We ran HSE06-D3(BJ)//r2SCAN+rVV10 with a ωB97M-V cluster correction on the etch step (*O)SiCl3 + HCl(g) + H2O(g) → *OH + H2O(g) + SiCl4(g) (HCl breaking the last Si-O back bond, with H2O as the proton's relay; once the site has reacted with 2 HCl) on amorphous SiO2 with 4.1 OH per nm² (at the Si that starts bonded to O at 1.61, Cl at 2.01, Cl at 2.03 and Cl at 2.04 Å, whose 1.61 Å bond breaks, 1.45 nm² cell) (remark: not checked against measurements; a proton is already shared or passed in the adsorbed state; one patch of a glass that a learned potential made; one site of one small amorphous model; the surface is metastable, as it has a lower form) and found that its simultaneous adsorption energy of both reactant molecules (below zero when bound) is -0.95 eV.
When the etch step (*Si)GeF3 + HF(g) + H2O(g) → *SiH + GeF4(g) + H2O(g) (HF breaking the last Ge-Si back bond, with H2O as the proton's relay) on Si(111):H with one H per top Si (lateral cell area of 1.15 nm²) is calculated with r2SCAN+rVV10 (remark: not checked against measurements), the joint adsorption energy of both molecules prior to reaction, with negative values for bound states is -0.99 eV, the reaction energy from the separated reactants to the separated products is 0.31 eV, the final-state energy before desorption, relative to the separated reactants is -0.46 eV and the energy change on desorption of both gaseous products is 0.77 eV.